HSE gives RuRh2 (001) (I4/mmm, tetragonal) (5.7 Å film) an electronic DOS in a window of about ±0.2 eV centered on the Fermi energy of 0.838 states/eV per atom.